Compound  Symmetry  Theory  Result
C35H33NO4S  P1  r2SCAN+rVV10  mh* (15° from a) 4.8 mₑ; hole effective mass mh* at 12° to the [01−1] axis 13 mₑ; hole effective mass mh* at 6° to the [111] axis 23 mₑ
Nb2CeRb2O7  No. 63  HSE06  calculated bandgap 0.00 eV